crystal	symmetry	system	method	remark	substitutional energy [eV]
fcc Co	-	substitutional gold, 1-in-27 replacement	SevenNet-l3i5 (machine-learned potential)	-	1.03
GeBi2Te4	#166	antimony replacing bismuth, 1-in-8 replacement	LDA	doubtful: it includes the strain energy of another functional's geometry	0.23
Mg2TiGeO6	#146	hafnium replacing titanium, 1-in-4 replacement	MACE-MPA-0 (machine-learned potential)	-	-0.94
Cd3ZnSe4	P-43m	Au substituting for Zn, 1 in 4	revPBE	doubtful: it includes the strain energy of another functional's geometry	2.15